Simulation summary

rVV10 predicts that the Hf-Zr-Rh compound Hf2ZrRh (space group P4/mmm) (+1.6% uniaxial strain along [110], other dimensions held) has a DOS within ~0.2 eV of EF of 1.012 states/eV per atom, an avg. Fermi velocity vF of 3.267 10⁵ m/s, an E_strained − E_unstrained of 3.047 meV/atom and a uniaxial tensile stress (negative in compression) of 3.044 GPa.
PBEsol gives the zirconium boride Zr2B (space group R3m) a DOS within ~0.2 eV of EF of 0.805 states/eV per atom.
PBEsol gives the Ti-Ag compound Ti2Ag (space group I4/mmm) (-1.5% uniaxial strain along [001], other dimensions held) a lowest optical phonon frequency at Γ (imaginary shown as negative) of 137.5 cm^-1.
MN15-L predicts that MgHgSi2As4 (space group I-4) has a hole effective mass (harmonic mean over directions) of 0.321 m_e.
r2SCAN gives the copper mercury indium selenide CuHg2InSe4 (space group I-4) (+1% biaxial strain in the (001) plane) a lattice parameter a of 6.080 Å, a c of 11.72 Å, a ρ_calc of 6.862 g/cm^3, a mean nearest-neighbour distance of 2.509 Å, a minimum first-shell coordination distance d_min of Hg of 2.695 Å and a distance from Hg to its farthest first-shell neighbor of 2.696 Å.
PBEsol gives Ta4ZrNbW2Co4 (space group Amm2) (+1.5% biaxial strain in the (001) plane) a cell volume per atom of 15.2 Å³/atom.
PET-OMAD-S (machine-learned potential) gives the Mo-Pt-Rh compound Mo6PtRh (space group Pm-3) a bulk modulus K of 265 GPa.
HSE06 predicts that B5N3PAs (space group Imm2) has a heat of formation of -0.32 eV atom⁻¹.
r2SCAN+rVV10 gives the Hf-Mo-Co compound HfMoCo4 (space group F-43m) a cell volume per atom of 12.3 Å³/atom.
PBEsol+SOC predicts that the gadolinium scandium oxide Gd3ScO (space group Pm-3m) (-1.2% biaxial strain in the (001) plane) (remark: not the ground state) has a calculated band gap of 0.00 eV.
HSE06 gives the silver oxide Ag2O (space group Fm-3m) a lowest optical phonon frequency at Γ (imaginary shown as negative) of -160.4 cm^-1.
HSE06 gives Ca2Co3Zn (space group R-3m) (remark: doubtful; without LO-TO splitting) a highest optical phonon frequency at Γ of 218 cm^-1.